DFT results

Ca1 F2 (Fm3̄m, no. 225), Sb_Ca center / DFT-r2SCAN (remark: this charge state isn't settled) / d_NN(Sb–Ca) at q = -5: 3.19 Å / distance of the Sb atom from the lattice site, charge -5: 0.94 Å